At the harmonic transition-state theory on r2SCAN+rVV10//rev-vdW-DF2 level, the decomposition of surface-bound CH₃C(O)CHCCHC to surface-bound CH₂C(O)CHCCHC and hydrogen adatom on Ru(0001) (remark: the same calculation in rev-vdW-DF2 missed its lab check on barriers) shows a log10 of the forward rate constant in s⁻¹ (200 °C) of 9.5, a log10 of the forward rate constant in s⁻¹ (300 °C) of 10.0, a log10 of the forward rate constant in s⁻¹ (400 °C) of 10.3 and a log10 of the backward rate constant in s⁻¹ (300 °C, per site at unit coverages) of 6.1.

At the harmonic transition-state theory on rev-vdW-DF2 level, the reaction Ta((CH3)3CN)(N(CH3)2)2N* → Ta((CH3)3CN)(N(CH3)2)N* + N(CH3)2* on N-terminated ε-TaN(10-11) (remark: this method missed its lab check on barriers) shows a log10 of the forward rate constant in s⁻¹ (200 °C) of 7.8, a log10 of the forward rate constant in s⁻¹ (300 °C) of 8.4, a log10 of the forward rate constant in s⁻¹ (400 °C) of 8.8 and a log10 of the backward rate constant in s⁻¹ (300 °C, per site at unit coverages) of 0.2.

At the harmonic transition-state theory on RPBE//rev-vdW-DF2 level, the reaction TiCpCl* → Ti(Cp)* + Cl* on N/Ti-terminated TiN(100) shows a log10 of the forward rate constant in s⁻¹ (200 °C) of 1.3, a log10 of the forward rate constant in s⁻¹ (300 °C) of 3.4, a log10 of the forward rate constant in s⁻¹ (400 °C) of 4.9 and a log10 of the backward rate constant in s⁻¹ (300 °C, per site at unit coverages) of 9.0.

At the harmonic transition-state theory on r2SCAN+rVV10//rev-vdW-DF2 level, the dissociation of MoO(HCl)(NH₂)Cl* into MoO(NH₂)Cl* and HCl* on Mo/N-terminated β-Mo₂N(001) (remark: the same calculation in rev-vdW-DF2 missed its lab check on barriers) shows a log10 of the forward rate constant in s⁻¹ (200 °C) of 9.1, a log10 of the forward rate constant in s⁻¹ (300 °C) of 9.7, a log10 of the forward rate constant in s⁻¹ (400 °C) of 10.1 and a log10 of the backward rate constant in s⁻¹ (300 °C, per site at unit coverages) of 6.1.

According to harmonic transition-state theory on optB88-vdW//rev-vdW-DF2, the reaction Rh(acac)(cod)* → Rh(acac)* + cod* on Rh(211) (acac: acetylacetonate, cod: 1,5-cyclooctadiene) (remark: the same calculation in rev-vdW-DF2 missed its lab check on barriers; only an estimate, as no saddle converged) has a log10 of the forward rate constant in s⁻¹ (200 °C) of 1.9, a log10 of the forward rate constant in s⁻¹ (300 °C) of 4.2, a log10 of the forward rate constant in s⁻¹ (400 °C) of 5.8, a log10 of the backward rate constant in s⁻¹ (300 °C, per site at unit coverages) of -6.3 and a log10 of the reaction probability per collision from the gas (300 °C) of 0.0.

According to harmonic transition-state theory on RPBE//rev-vdW-DF2, the decomposition of surface-bound CHCOH to surface-bound CHCO and hydrogen adatom on Co(0001) has a log10 of the forward rate constant in s⁻¹ (200 °C) of 3.8, a log10 of the forward rate constant in s⁻¹ (300 °C) of 5.5, a log10 of the forward rate constant in s⁻¹ (400 °C) of 6.7, a log10 of the backward rate constant in s⁻¹ (300 °C, per site at unit coverages) of 2.9 and a log10 of the reaction probability per collision from the gas (300 °C) of 0.0.

At the harmonic transition-state theory on RPBE//rev-vdW-DF2 level, SiBr₂CH₃(a) → SiBrCH₃(a) + Br(a) on the Si-terminated (101̄2) face of NbSi₂ (remark: no saddle, as the path falls straight to the products) shows a log10 of the forward rate constant in s⁻¹ (200 °C) of 11.0, a log10 of the forward rate constant in s⁻¹ (300 °C) of 11.3, a log10 of the forward rate constant in s⁻¹ (400 °C) of 11.5 and a log10 of the backward rate constant in s⁻¹ (300 °C, per site at unit coverages) of 7.4.

According to harmonic transition-state theory on RPBE//rev-vdW-DF2, iodine transfer from adsorbed SiIOCH(CH₂N(CH₃)₂)(CH₃) to the Si-terminated (111) face of NiSi₂ (forming SiOCH(CH₂N(CH₃)₂)(CH₃)* + I*) (remark: close to its periodic image, so may depend on the cell's size) has a log10 of the forward rate constant in s⁻¹ (200 °C) of 12.5, a log10 of the forward rate constant in s⁻¹ (300 °C) of 12.5, a log10 of the forward rate constant in s⁻¹ (400 °C) of 12.5 and a log10 of the backward rate constant in s⁻¹ (300 °C, per site at unit coverages) of 11.4.

According to harmonic transition-state theory on optB88-vdW//rev-vdW-DF2, the dissociation step *CHCCHCHCHC → *CCHCHCHC + *CH on the (111) facet of Cu (remark: the same calculation in rev-vdW-DF2 missed its lab check on barriers) has a log10 of the forward rate constant in s⁻¹ (200 °C) of -5.6, a log10 of the forward rate constant in s⁻¹ (300 °C) of -2.3, a log10 of the forward rate constant in s⁻¹ (400 °C) of 0.0 and a log10 of the backward rate constant in s⁻¹ (300 °C, per site at unit coverages) of 8.2.

At the harmonic transition-state theory on RPBE//rev-vdW-DF2 level, the reaction Al(CH3)F* → Al(CH3)* + F* on W(110) shows a log10 of the forward rate constant in s⁻¹ (200 °C) of 8.7, a log10 of the forward rate constant in s⁻¹ (300 °C) of 9.5, a log10 of the forward rate constant in s⁻¹ (400 °C) of 10.0 and a log10 of the backward rate constant in s⁻¹ (300 °C, per site at unit coverages) of 11.3.

At the harmonic transition-state theory on RPBE//rev-vdW-DF2 level, the reaction HI* + O* → OH* + I* on Si-terminated hexagonal MoSi2(10-11) shows a log10 of the forward rate constant in s⁻¹ (200 °C, per site at unit coverages) of 10.8, a log10 of the forward rate constant in s⁻¹ (300 °C, per site at unit coverages) of 11.1 and a log10 of the forward rate constant in s⁻¹ (400 °C, per site at unit coverages) of 11.2.

According to harmonic transition-state theory on RPBE//rev-vdW-DF2, the decomposition of surface-bound SiH₂Cl₂ to surface-bound SiHCl₂ and hydrogen adatom on Mo(110) (remark: it probably has a faster way to split; further bonds break past the saddle) has a log10 of the forward rate constant in s⁻¹ (200 °C) of 12.9, a log10 of the forward rate constant in s⁻¹ (300 °C) of 12.9, a log10 of the forward rate constant in s⁻¹ (400 °C) of 12.9, a log10 of the backward rate constant in s⁻¹ (300 °C, per site at unit coverages) of 10.4 and a log10 of the reaction probability per collision from the gas (300 °C) of 0.0.

According to harmonic transition-state theory on rev-vdW-DF2, the reaction CCHCHCHC* → CHCHCHC* + C* on Si-terminated ZrSi2(021) (axes c < a < b) (remark: this method missed its lab check on barriers) has a log10 of the forward rate constant in s⁻¹ (200 °C) of 3.6, a log10 of the forward rate constant in s⁻¹ (300 °C) of 5.2, a log10 of the forward rate constant in s⁻¹ (400 °C) of 6.3 and a log10 of the backward rate constant in s⁻¹ (300 °C, per site at unit coverages) of 0.1.

At the harmonic transition-state theory on optB88-vdW//rev-vdW-DF2 level, the dissociation step *Ir(CH₂CHCH₂)(CO) → *Ir(CO) + *CH₂CHCH₂ on the (211) facet of Ir (remark: the same calculation in rev-vdW-DF2 missed its lab check on barriers) shows a log10 of the forward rate constant in s⁻¹ (200 °C) of 11.0, a log10 of the forward rate constant in s⁻¹ (300 °C) of 11.3, a log10 of the forward rate constant in s⁻¹ (400 °C) of 11.5 and a log10 of the backward rate constant in s⁻¹ (300 °C, per site at unit coverages) of 7.9.

According to harmonic transition-state theory on optB88-vdW//rev-vdW-DF2, the reaction acac* → CH3C(O)CC(CH3)O* + H* on Al-terminated RuAl(100) (acac: acetylacetonate) (remark: the same calculation in rev-vdW-DF2 missed its lab check on barriers) has a log10 of the forward rate constant in s⁻¹ (200 °C) of 4.3, a log10 of the forward rate constant in s⁻¹ (300 °C) of 6.1, a log10 of the forward rate constant in s⁻¹ (400 °C) of 7.4 and a log10 of the backward rate constant in s⁻¹ (300 °C, per site at unit coverages) of 3.8.

According to harmonic transition-state theory on RPBE//rev-vdW-DF2, the reaction RuCl2(CO)3* + SiH3* → RuCl(CO)3* + SiH3Cl* on Ru/Si-terminated CsCl-type RuSi(110) (remark: a lower path, on which other bonds change too, may exist; a much lower path may exist) has a log10 of the forward rate constant in s⁻¹ (200 °C, per site at unit coverages) of -3.1, a log10 of the forward rate constant in s⁻¹ (300 °C, per site at unit coverages) of -0.4, a log10 of the forward rate constant in s⁻¹ (400 °C, per site at unit coverages) of 1.6 and a log10 of the backward rate constant in s⁻¹ (300 °C, per site at unit coverages) of -6.7.

According to harmonic transition-state theory on r2SCAN+rVV10//rev-vdW-DF2, the reaction NH₃* + Cl* → NH₂* + HCl* on Al-terminated Al₃Ta(110) (remark: the same calculation in rev-vdW-DF2 missed its lab check on barriers; a lower minimum lies just before the saddle) has a log10 of the forward rate constant in s⁻¹ (200 °C, per site at unit coverages) of -2.1, a log10 of the forward rate constant in s⁻¹ (300 °C, per site at unit coverages) of 0.4 and a log10 of the forward rate constant in s⁻¹ (400 °C, per site at unit coverages) of 2.1.

According to harmonic transition-state theory on r2SCAN+rVV10//rev-vdW-DF2, the reaction Rh(CH2CCH2)* → Rh* + CH2CCH2* on Si-terminated MnP-type RhSi(011) (axes b < a < c) (remark: the same calculation in rev-vdW-DF2 missed its lab check on barriers; a much lower path may exist) has a log10 of the forward rate constant in s⁻¹ (200 °C) of -0.2, a log10 of the forward rate constant in s⁻¹ (300 °C) of 2.2, a log10 of the forward rate constant in s⁻¹ (400 °C) of 3.9 and a log10 of the backward rate constant in s⁻¹ (300 °C, per site at unit coverages) of 7.3.

At the harmonic transition-state theory on r2SCAN+rVV10//rev-vdW-DF2 level, the reaction CH3N* → CH3* + N* on Al-terminated θ-CuAl2(001) (remark: the same calculation in rev-vdW-DF2 missed its lab check on barriers) shows a log10 of the forward rate constant in s⁻¹ (200 °C) of -5.4, a log10 of the forward rate constant in s⁻¹ (300 °C) of -2.1, a log10 of the forward rate constant in s⁻¹ (400 °C) of 0.3 and a log10 of the backward rate constant in s⁻¹ (300 °C, per site at unit coverages) of -4.2.

According to harmonic transition-state theory on optB88-vdW//rev-vdW-DF2, AlBrCl₂(ads) → AlCl₂(ads) + Br(ads) on Al₃Sc(111) with mixed Al/Sc termination (remark: the same calculation in rev-vdW-DF2 missed its lab check on barriers) has a log10 of the forward rate constant in s⁻¹ (200 °C) of 11.6, a log10 of the forward rate constant in s⁻¹ (300 °C) of 11.7, a log10 of the forward rate constant in s⁻¹ (400 °C) of 11.9, a log10 of the backward rate constant in s⁻¹ (300 °C, per site at unit coverages) of 10.0 and a log10 of the reaction probability per collision from the gas (300 °C) of 0.0.

According to harmonic transition-state theory on optB88-vdW//rev-vdW-DF2, CH₂CHC(O)CHCHCHCH* + O* → CH₂CHC(O)CHCHCHC* + OH* on Ni(111) (remark: the same calculation in rev-vdW-DF2 missed its lab check on barriers; close to its periodic image, so may depend on the cell's size) has a log10 of the forward rate constant in s⁻¹ (200 °C, per site at unit coverages) of 0.4, a log10 of the forward rate constant in s⁻¹ (300 °C, per site at unit coverages) of 2.7, a log10 of the forward rate constant in s⁻¹ (400 °C, per site at unit coverages) of 4.3 and a log10 of the backward rate constant in s⁻¹ (300 °C, per site at unit coverages) of 4.1.

At the harmonic transition-state theory on rev-vdW-DF2 level, CH₃C* → CH₃* + C* on Ni/Si-terminated NiSi(111) (remark: this method missed its lab check on barriers) shows a log10 of the forward rate constant in s⁻¹ (200 °C) of -9.6, a log10 of the forward rate constant in s⁻¹ (300 °C) of -5.6 and a log10 of the forward rate constant in s⁻¹ (400 °C) of -2.9.

At the harmonic transition-state theory on rev-vdW-DF2 level, CH₃N(CH₂)CH₂CN(CH)CH₃(ads) → CH₃N(CH)CH₂CN(CH)CH₃(ads) + H(ads) on CoAl(110) with mixed Al/Co termination (remark: this method missed its lab check on barriers) shows a log10 of the forward rate constant in s⁻¹ (200 °C) of 9.2, a log10 of the forward rate constant in s⁻¹ (300 °C) of 9.9, a log10 of the forward rate constant in s⁻¹ (400 °C) of 10.4 and a log10 of the backward rate constant in s⁻¹ (300 °C, per site at unit coverages) of 7.3.

At the harmonic transition-state theory on optB88-vdW//rev-vdW-DF2 level, the reaction H2O* + O* → 2 OH* on Si-terminated PtSi(011) (axes b < a < c) (remark: the same calculation in rev-vdW-DF2 missed its lab check on barriers; the surface itself rearranges) shows a log10 of the forward rate constant in s⁻¹ (200 °C, per site at unit coverages) of 12.6, a log10 of the forward rate constant in s⁻¹ (300 °C, per site at unit coverages) of 12.6 and a log10 of the forward rate constant in s⁻¹ (400 °C, per site at unit coverages) of 12.6.